| Compound | Symmetry | Case | Theory | Remark | Surface formation energy [J m-2] |
|---|---|---|---|---|---|
| Sc5CN4 | I4/m | (001) surface, 4.5 Å film | TM | doubtful: it includes the strain energy of another functional's geometry | 1.51 |
| trigonal ordered In₀.₅Ga₀.₅As₀.₂₅Sb₀.₇₅ (11-20) surface | #156 | film 4.4 angstroms in thickness | r2SCAN+D3(BJ) | - | 0.43 |